First-principles data

* gaseous CH2Br⁺, singlet, cation of: bromomethyl radical: ωB97X-D3(BJ) C–H distance (center to ligand) 1.089 angstrom, C–Br distance 1.736 angstrom, θ(Br–C–H) 119 degrees, angle H-C-H 121 degrees
* reactant complex of the gas-phase abstraction Ru(EtCp)2 + CH3 → Ru(cyclo[C(CHCH3)CHCHCHCH])(EtCp) + CH4, calculated as a doublet: ωB97X-D3(BJ) C–H distance (bond broken in the reaction) 1.10 angstrom, Mayer bond order (MBO) of the C–H bond cleaved during the reaction 0.93, C–H separation for the bond created by the reaction 2.85 angstrom, Mayer bond index of the C-H bond that the reaction creates 0.02
* H + Hf(CH₃O)₄ → H₂ + Hf(CH₃O)₃(HCHO) (abstraction, gas phase): ωB97X-D3(BJ) d(C-H) for the reacting bond of reactant 1 1.10 angstrom, Mayer bond order of the first reactant's reacting carbon–hydrogen bond 0.98, Hirshfeld charge of Hf in the first reactant 0.88 e, Hirshfeld partial charge on C at the reaction center of the first reactant -0.03 e
* transition state of the gas-phase abstraction Al(CH3CH(CH3)O)(CH3)2 + OH → Al(CH3CH(CH2)O)(CH3)2 + H2O, reaction path with 2S+1 = 2: ωB97X-D3(BJ) breaking C–H bond length 1.20 angstrom, Mayer bond order for the C-H bond being cleaved 0.71, r(O–H) for the bond being formed 1.49 angstrom, Mayer bond order of the incipient O···H bond 0.28
* gas-phase abstraction Ru(PhEt)(chd) + H → Ru(cyclo[C(CH2CH2)CHCHCHCHCH])(chd) + H2, PhEt: ethylbenzene, chd: 1,3-cyclohexadiene: ωB97X-D3(BJ) d(C-H) for the reacting bond of reactant 1 1.10 angstrom, Mayer bond order of the first reactant's reacting carbon–hydrogen bond 0.97, Hirshfeld charge of Ru in the first reactant 0.32 e, Hirshfeld partial charge on C at the reaction center of the first reactant -0.12 e
* gaseous CHFBr2⁻, doublet, in loosely held pieces, anion of: dibromofluoromethane: ωB97X-D3(BJ) C–H distance 1.101 angstrom, C–F distance 1.340 angstrom, shortest d(C–Br) 1.885 angstrom
* the reactant complex of the gas-phase abstraction Ni(tmeda)Cl2 + CH3 → Ni(CH3N(CH2)CH2CH2N(CH3)CH3)Cl2 + CH4, doublet; tmeda: tetramethylethylenediamine: ωB97X-D3(BJ) (remark: spin-contaminated) C–H distance (bond broken in the reaction) 1.10 angstrom, Mayer bond order (MBO) of the C–H bond cleaved during the reaction 0.95, C–H separation for the bond created by the reaction 2.82 angstrom, Mayer bond index of the C-H bond that the reaction creates 0.00
* transition state of the gas-phase oxidative addition RhCp + CH4 → RhH(CH3)Cp, elementary reaction 2 of 2 in the spin-singlet route: ωB97X-D3(BJ) C–H distance (bond broken in the reaction) 1.40 angstrom, Mayer bond order (MBO) of the C–H bond cleaved during the reaction 0.46, Rh–C separation for the bond created by the reaction 2.15 angstrom, Mayer bond index of the Rh-C bond that the reaction creates 0.59, Rh–H separation for the bond created by the reaction 1.59 angstrom, Mayer bond index of the Rh-H bond that the reaction creates 0.54
* gaseous CHBr3: PBE0-D3(BJ) d_C-H (central atom-ligand bond) 1.082 angstrom, d_C-Br (central atom-ligand bond) 1.920 angstrom, IAO atomic charge at the C center -0.31 e, net atomic charge of the central carbon atom by Bader partitioning -0.03 e
* gas-phase reaction between Al(C₂H₅)₃ and OH yielding Al(CH₃CH)(C₂H₅)₂ and H₂O by abstraction: ωB97X-D3(BJ) d(C-H) for the reacting bond of reactant 1 1.11 angstrom, Mayer bond order of the first reactant's reacting carbon–hydrogen bond 0.90, Hirshfeld charge of Al in the first reactant 0.57 e, Hirshfeld partial charge on C at the reaction center of the first reactant -0.26 e
* gaseous CHFBrI, name: bromofluoroiodomethane: ωB97X-D3(BJ) C–H distance 1.086 angstrom, C–F distance 1.353 angstrom, C–Br distance 1.919 angstrom, C–I distance 2.120 angstrom, θ(Br–C–F) 110 degrees, θ(Br–C–H) 108 degrees
* reactant complex of the gas-phase abstraction Ru(EtCp)(dmpd) + OH → Ru(cyclo[C(CHCH3)CHCHCHCH])(dmpd) + H2O, doublet; dmpd: 2,4-dimethylpentadienyl: ωB97X-D3(BJ) C–H distance (bond broken in the reaction) 1.10 angstrom, Mayer bond order (MBO) of the C–H bond cleaved during the reaction 0.92, O–H separation for the bond created by the reaction 2.26 angstrom, Mayer bond index of the O-H bond that the reaction creates 0.00